| Formula | Symmetry | System | Functional | Remark | Result | expt. |
|---|---|---|---|---|---|---|
| GdCsGeS₄ | P2₁2₁2₁, orthorhombic | - | PBE+U | - | largest spin moment on one atom 6.870 μB | - |
| In4Al3P3As4 | R3m | +1% biaxial strain in the (0001) plane | DFT (PBEsol) | - | volume 25.0 Å³/atom | - |
| C54 TiGe₂ | Fddd, orthorhombic | -2.25% biaxial strain in (001), no Poisson relaxation | DFT (r2SCAN) | - | mean distance to the nearest neighbour 2.603 Å; shortest distance from Ge to its first shell of neighbours 2.603 Å; longest distance from Ge to its first shell of neighbours 2.840 Å | - |
| RbKAs2F12 | P-1 | - | DFT (r2SCAN) | - | theoretical smallest direct gap 6.579 eV | - |
| Zr₂SiGe | Immm, orthorhombic | - | DFT (r2SCAN) | - | density of states within about 0.2 eV of the Fermi level 0.360 states/eV per atom; mean Fermi velocity 4.716 10⁵ m/s | - |
| ThIr2 | Fd-3m | - | DFT (r2SCAN) | - | lattice constant a 7.675 Å; density 18.11 g/cm³; mean distance to the nearest neighbour 2.870 Å | a = 7.664 Å (C15) |
| SnSiO₄ | P2₁, monoclinic | - | HSE06@PBE | - | theoretical band gap 4.20 eV | - |
| MoWS₄ | - | sheet | r2SCAN+SOC | - | lowest optical phonon at the zone centre (negative if imaginary) 145.9 cm⁻¹ | - |
| Ni₂PtFe | P-6m2, hexagonal | ε_[1-100] = -1.2%, uniaxial | AM05 | - | net moment 1.06 μB/atom | - |
| Au3CuSn4 | P2/m | - | PET-OMat-S (machine-learned potential) | - | energy of formation -0.16 eV/atom | - |
| TaSnTe4 | - | sheet | DFT (PBE) | doubtful | density of states within about 0.2 eV of the Fermi level 0.383 states/eV per atom | - |
| HgCd₂S₃ | I-4m2, tetragonal | - | hybrid DFT (HSE06) | - | theoretical smallest direct gap 1.238 eV | - |
| SnMgN₂ | I-42d, tetragonal | - | DFT (PBEsol) | - | bulk modulus 129 GPa | - |
| Au₂Sc | I4/mmm, tetragonal | - | DFT (PBEsol) | - | density of states within about 0.2 eV of the Fermi level 0.352 states/eV per atom; mean Fermi velocity 5.759 10⁵ m/s; Drude plasma energy (mean over directions) 4.581 eV; Drude plasma energy (in the basal plane) 4.778 eV; Drude plasma energy (along c) 4.158 eV; resistivity times mean free path, ρλ (mean over directions) 15.83 10⁻¹⁶ Ω m² | - |
| CdPbO₂ | P4/nmm, tetragonal | - | HSE06@PBE | - | theoretical band gap 2.35 eV | - |
| AlIn₃Sb₃As | Pmmm, orthorhombic | - | PET-MAD-S 1.6 (machine-learned potential) | - | volume 25.7 Å³/atom | - |
| TaScCa₂O₆ | P4/mmm, tetragonal | - | hybrid DFT (HSE06) | - | theoretical smallest direct gap 3.537 eV | - |
| WMoO6 | P6/mmm | - | PET-OMat-S (machine-learned potential) | - | elastic constant C44 57.28 GPa; Poisson's ratio (Hill average) 0.231; longitudinal speed of sound in a polycrystal 7.732 km/s; transverse speed of sound in a polycrystal 4.574 km/s; elastic Debye temperature 606.1 K | - |
| AlCuTi₂ | P4/mmm, tetragonal | - | MACE-MPA-0 (machine-learned potential) | - | elastic constant C44 100.6 GPa; Poisson's ratio (Hill average) 0.308; longitudinal speed of sound in a polycrystal 6.031 km/s; transverse speed of sound in a polycrystal 3.174 km/s; elastic Debye temperature 427.2 K | - |
| Ga₁₆Co₃Lu₄ | P4/mmm, tetragonal | - | DFT (PBE) | - | volume 17.1 Å³/atom | - |
| CoYSrO₄ | Cmmm, orthorhombic | ordered, space group Amm2, 67% unlike pairs | DFT (r2SCAN) | - | net moment 0.28 μB/atom | - |
| AlBN2 | Cm | +4.5% uniaxial strain along [010] | HSE06@PBE | - | theoretical band gap 3.96 eV | - |
| VZrCa₂O₆ | P4/mmm, tetragonal | - | hybrid DFT (HSE06) | doubtful | largest spin moment on one atom 0.765 μB | - |
| PbGeO4 | Cmmm | - | SevenNet-l3i5+D3(BJ) (machine-learned potential) | - | volume 12.0 Å³/atom | - |